Calculated properties

Compound, Space group, System, experiment, Theory, Result
ZrNb₂Mo₃Co₇, R3m, -, -, SevenNet-l3i5 (machine-learned potential), elastic constant C44 56.67 GPa; Poisson's ratio (Hill average) 0.366; longitudinal speed of sound in a polycrystal 5.827 km/s; transverse speed of sound in a polycrystal 2.680 km/s; elastic Debye temperature 378.4 K
Nb₂Mo₄IrPt, Pm, -, -, LDA, lattice constant a 4.979 Å; lattice constant b 4.966 Å; lattice constant c 4.991 Å; density 12.88 g/cm³; mean distance to the nearest neighbour 2.537 Å; β of the conventional cell 90.28 °
sellaite (magnesium difluoride), -, under biaxial strain of -1.2% in the (001) plane, unstrained MgF2 (P42/mnm): band gap = 12.2 eV, GGA-PBE, calculated smallest direct gap 7.138 eV
Ni₃Au₃Sn₂, Pm, under biaxial strain of +0.5% in the (001) plane, -, MACE-MPA-0 (machine-learned potential), volume 16.3 Å³/atom